Computed values

Formula  Space group  Method  Result
TiNiPt5  P4/mmm  DFT (PBEsol)  density of states within about 0.2 eV of the Fermi level 1.478 states/eV per atom; spin polarisation near the Fermi level -15.96 %; largest spin moment on one atom 0.522 μB
Pt2SSeTe2  R3m  HSE06 hybrid DFT  density of states within about 0.2 eV of the Fermi level 0.303 states/eV per atom